{"formula": "O at an interstitial site in the Σ3(111)[1-10] symmetric tilt grain boundary of bcc Mo", "case": "O at one atom per 0.17 nm² of GB, loading along the GB normal at 0 K, no Poisson relaxation, 30-site bicrystal cell, narrowest dimension 4.5 Å, GB separation 14 Å, strain from clean bicrystal length L0, σ > 0 in tension", "xc": "r²SCAN", "normal stress (at 0% strain) [GPa]": -5.8, "normal stress (at 3% strain) [GPa]": 5.8, "normal stress (at 6% strain) [GPa]": 14.8, "normal stress (at 9% strain) [GPa]": 18.6, "normal stress (at 10.5% strain) [GPa]": 20.5, "normal stress (at 11.25% strain) [GPa]": 21.3}